Simulation summary

At the r2SCAN+U level, ZnCr3O(PO4)3 [P21/m] shows a calculated band gap of 1.99 eV. At the hybrid DFT (HSE06) level, Na2ZnCoF7 [#74] shows a calculated band gap of 3.38 eV. According to DFT (r2SCAN), K2CrWN4 [#1] has a calculated band gap of 0.47 eV. At the hybrid DFT (HSE06) level, Sr2ZnFeO6 [#225] shows a calculated band gap of 0.00 eV.